DFT results

With r2SCAN meta-GGA, we obtain for Cr2Mn3Al in P4/mmm, no. 123 an average volume per atom of 11.2 Å3/atom.